Compound  Space group  Functional  Remark  Formation energy [eV per atom]
Ni4Pt2CoFe  C222, No. 21  PET-OMat-S (machine-learned potential)  -  -0.1
GeHfO3  R3m  r²SCAN  -  -2.6
Cu2HgTiS4  I-42m  r²SCAN  -  -0.7
AlGa4BN6  R3, No. 146  mBEEF  -  -0.7
BiSc3Se4Te2  Cm, No. 8  DFT-LDA  -  -1.3
SnHf2N  R3m, No. 160  r²SCAN  -  -1.1
Mn3Ga2Al  Cmmm  r²SCAN  -  -0.3
VTi2GeSi5  C2, No. 5  GGA-PBEsol  -  -0.6
NiCuC4N4  Cmcm  rVV10  -  0.3
NiCuLaP2  I-4m2, No. 119  DFT-LDA  -  -0.9
Hf2SiN  P63/mmc, No. 194  RPA@r²SCAN  -  -1.1
CaTiNi2  P4/mmm  MS-PBEl  doubtful: it includes the strain energy of another functional's geometry  -0.2
PtTiO4  I41md, No. 109  GGA-PBEsol  -  -1.8
SrCdZn  P4/nmm  MS1  doubtful: it includes the strain energy of another functional's geometry  -0.2
FrScSe2  P63/mmc  AM05+SOC  doubtful: it includes the strain energy of another functional's geometry  -1.5
InLiRb2Br2Cl4  P-1, No. 2  r²SCAN+D4  doubtful: it includes the strain energy of another functional's geometry  -1.9